Calculated properties

Task: estimate the PBE0-D3(BJ)/SMD//B3LYP-D4 with no outer waters result for the aqueous conversion of [Cu(C2H3N3)(H2O)5]²⁺ (octahedral, doublet, ligand bound by 1 ring N, protonated at ring N) to [Cu(C2H3N3)(H2O)4]²⁺ (square pyramidal, doublet, ligand bound by 1 ring N, protonated at ring N) (balanced by liquid water; ligand, in any protonation state: 1,2,4-triazole) (remark: not checked against measurements).
Answer: standard Gibbs energy change at 25 °C 2.8 kJ/mol

Task: estimate the optB88-vdW on rev-vdW-DF2 geometries result for an ordered monolayer of the thiol C12H26S (R-SH → RS* + H*, R = dodecyl, H* on a surface anion) on bare GaN(10-10) (remark: this kind of calculation missed its lab check).
Answer: packing density with the lowest energy per molecule (out of 2.43, 3.04 and 4.06) 4.06 molecules/nm²